Calculated properties

perovskite compound CaTiO3, (111) film at +2% biaxial strain, space group Pc, pseudocubic axes a ≤ b ≤ c, single domain at 0 K and fixed strain / GGA-PBEsol (remark: the same calculation in r2SCAN+rVV10 missed its lab check; the cell is polar, so this may be a frozen ferroelectric's response; r2SCAN+rVV10 overestimates undoped CaTiO3's permittivity) / mean static dielectric constant ε_0: 192 / out-of-plane static dielectric constant: 205 / static dielectric tensor component ε_aa: 244 / zero-frequency dielectric constant for E ∥ b: 244 / static relative permittivity along the c axis: 88.4
α-cristobalite SiO2 cut along the (101) plane and hydroxylated to 4.9 Q³ Si–OH groups per nm², etch step (*O)3Ti(OH) + HF(g) → (*O)3TiF + H2O(g) (HF replacing OH; Ti in place of the reacting Si atom), computational cell spanning 1.63 nm² in the surface plane / r2SCAN+rVV10 (remark: the saddle covers only a later part of the step) / zero-point correction to the activation barrier (from the start of the path): -0.03 eV / ZPE correction to the transition-state energy relative to the separated reactants: 0.12 eV
one Ca atom on free-standing graphene with a divacancy whose 4 rim atoms are replaced by O / r2SCAN+rVV10 (remark: this method missed its lab check) / maximum binding energy over all sites, relative to the free atom (positive = bound): 3.06 eV / saddle-point energy for passing through, measured from the free-atom limit: -1.30 eV / formation energy at the most stable site, referenced to bulk Ca: -0.82 eV / energy of the penetration transition state referenced to bulk Ca: 0.94 eV / energy at the most stable site relative to an adatom on the pristine sheet: -1.86 eV / E_TS for penetration vs. adatom on the pristine sheet: -0.10 eV
gas-phase dissociation CuCp(C2H4) → Cu(C2H4) + Cp / B2GP-PLYP-D3(BJ)//ωB97X-D3(BJ) (remark: not checked against measurements) / bond dissociation energy at 0 K: 4.03 eV
gas-phase oxidative addition Ru(cymene) + SiH4 → RuH(cymene)(SiH3), cymene: p-cymene / ωB97X-D3(BJ) / Hirshfeld partial charge on Ru in the reaction product: 0.12 e
formation of the NH3⁺/YCl3⁻ ion pair in electron collisions with free YCl3(NH3) molecules / PBE0-D3(BJ)//ωB97X-D3(BJ) (remark: not checked against measurements) / thermochemical onset at 0 K: 9.93 eV
gas-phase dissociative electron attachment e⁻ + SeH(vinyl) → Se(vinyl) + H⁻ / CCSD(T)//ωB97X-D3(BJ) (remark: not checked against measurements) / thermochemical onset at 0 K: 2.39 eV
the aqueous cleavage of the B-O bond of [B(OH)F2-OSiH3]⁻ (a cluster model of borosilicate glass) by HF2⁻, 3 further explicit waters, etchant at 1 mol/L, dissociative path / ωB97M-V/SMD//B3LYP-D4 (remark: this method missed its lab check; no saddle was found, so a constrained structure stands in for it; continuum solvation is poor at so high a charge) / electronic energy at the second saddle point (forming B···F bond) with the separated reactants taken as zero: 42.0 kJ mol⁻¹
gaseous CH2tBu, name: neopentyl radical / CCSD(T)//ωB97X-D3(BJ) / EA_ad: 0.15 eV
amorphous form of InGaZnO4, O atom (bonded to 3 In and 1 Zn; 3.09 Å from the defect) at an O vacancy holding two H (charge 0; as two H on metals; the missing O was bonded to 1 In, 1 Ga and 1 Zn; nearest metals Ga at 1.8 Å, Zn at 2.2 Å, In at 2.3 Å, Zn at 2.8 Å and Ga at 3.6 Å) / r²SCAN (remark: such values missed their lab check; a learned potential made the glass; includes a lasting rearrangement of the glass) / C_Q(¹⁷O): -3.53 MHz / EFG tensor asymmetry: 0.69
the gas-phase dissociative ionization e⁻ + Ni(OH)(acac) → Ni(OH) + acac⁺ (rearranged) + 2 e⁻, acac: acetylacetonato / r2SCAN-D4//ωB97X-D3(BJ) (remark: not checked against measurements) / thermochemical onset at 0 K: 12.82 eV
Si(110) bearing one H per top Si atom, following adsorption of 4.8 HF per nm², removal of one surface atom as SiF4(g), simulation cell with a 1.25 nm² cross-section parallel to the surface / rev-vdW-DF2//r2SCAN+rVV10 (remark: not checked against measurements; a rebuilt layer, which a real surface needn't reach; an upper bound) / removal energy at the easiest site found, with any ligands taken from the surface: 2.24 eV